With r²SCAN+rVV10//rev-vdW-DF2, we obtain for the reaction Ru(cymene)(tmm)* → Ru(CH2C(CH)CH2)(cymene)* + H* on Ru(0001) precovered with 7.5 CO per nm² (1.59 nm² cell, cymene: p-cymene, tmm: trimethylenemethane) (remark: the same calculation in rev-vdW-DF2 missed its lab check on clean surfaces' barriers; a lower path may have been missed; any barrier to entering the layer is left out) an Ea,app (from the gas-phase reactant) of -1.92 eV. Calculations on IrCl(CO)3* → IrCl(CO)2* + CO* on Ir(111) precovered with 21.3 B atoms/nm² (1.03 nm² cell) with rev-vdW-DF2 (remark: this method missed its lab check on clean surfaces' barriers; the barrier may be too high, as the path starts above the reactants' lowest state; the search may have missed a lower arrangement of the layer) yield an Ea,app (from the gas-phase reactant) of -1.38 eV and a TS energy shift, covered minus clean surface, gas-referenced of 1.93 eV. Calculations on the reaction HCOOH* → COOH* + H* on Mo(110) precovered with 4.5 N(CH3)2 per nm² (1.12 nm² cell) with r²SCAN+rVV10//rev-vdW-DF2 (remark: the same calculation in rev-vdW-DF2 missed its lab check on clean surfaces' barriers; the layer rearranges into a higher form than its reference, and a lower one may exist; any barrier to entering the layer is left out) yield an Ea,app (from the gas-phase reactant) of -0.95 eV. Calculations on the reaction AlI3* → AlI2* + I* on Al/Sc-terminated Al3Sc(111) precovered with 4.3 N(CH3)2 per nm² (1.16 nm² cell) with r²SCAN+rVV10//rev-vdW-DF2 (remark: the same calculation in rev-vdW-DF2 missed its lab check on clean surfaces' barriers; the layer rearranges into a higher form than its reference, and a lower one may exist; any barrier to entering the layer is left out) yield an Ea,app (from the gas-phase reactant) of 0.10 eV. With RPBE//rev-vdW-DF2, we obtain for RhCl(PF3)2* → RhCl(PF3)* + PF3* on Rh(211) precovered with 7.9 O atoms/nm² (1.78 nm² cell) (remark: the barrier may be far too high, as the path may not begin at the reactant's lowest pose; the layer rearranges into a higher form than its reference, and a lower one may exist) an Ea,app (from the gas-phase reactant) of 0.27 eV.